| Compound | System | Functional | TS Bader partial charge on the reacting F atom [e] | TS Bader partial charge on the reacting Si atom [e] | TS Bader partial charge on the reacting O atom [e] |
|---|---|---|---|---|---|
| fluorinated α-Al$_{2}$O$_{3}$(0001), θ(F) = 15.3 nm⁻² | ligand transfer F* + Si(CH3)3(OCH3) → OCH3* + SiF(CH3)3, which hands OCH3 to a top Al atom (originally bonded to 3 O and 3 F), 1.37 nm² supercell | r2SCAN+rVV10 | -0.89 | 2.97 | -1.44 |